First-principles data

With r2SCAN+SOC, we obtain for CdHg2Be2Te5 (R3m) (remark: doubtful: it includes the strain energy of another functional's geometry) a ΔEf of -0.29 eV/atom.